DFT results

At the DFT (PBEsol) level, Mg2AgAlS4 [Ama2] shows an atomic volume of 21.7 A^3/atom.
According to MACE-MPA-0 (machine-learned potential), Sn₂Cu₃Co₃ [Pmmm] (-2% strain applied along the [010] axis) has an atomic volume of 13.5 A^3/atom.
At the r2SCAN0 level, CdRbCl₂Br [P4/mmm] (+1% strain applied along the [001] axis) shows an atomic volume of 29.9 A^3/atom.
According to r2SCAN+D3(BJ), Bi₃Mg₄K [P4/mmm] has an atomic volume of 31.2 A^3/atom.
At the DFT (r2SCAN) level, MgZnLa2Ge2 [Immm] shows an atomic volume of 24.2 A^3/atom.
According to PET-OMat-S (machine-learned potential), CdPb₄Se₂Te₃ [I4mm] has an atomic volume of 32.1 A^3/atom.
According to PET-OMat-S (machine-learned potential), ordered Ga₁.₅Al₁.₅N₂P [P3m1] (-1.5% strain applied along the [11-20] axis) has an atomic volume of 13.7 A^3/atom.
According to DFT (PBEsol), W₂B₃ [Imm2] (+1% (100) biaxial strain) has an atomic volume of 9.8 A^3/atom.